Simulation summary

Crystal	Symmetry	System	Theory	Result
MgLaSn	P63/mmc	-	PBEsol	near-Fermi-level density of states (DOS, window half-width ≈ 0.4 eV) 0.393 states/eV per atom
YTaN2 (10-10)	R-3m	d_slab = 4.6 Å	r2SCAN	mean nearest-neighbour (NN) spacing 2.053 Å; film thickness (nucleus to nucleus) 3.684 Å; minimum atomic pair distance r_min 1.853 Å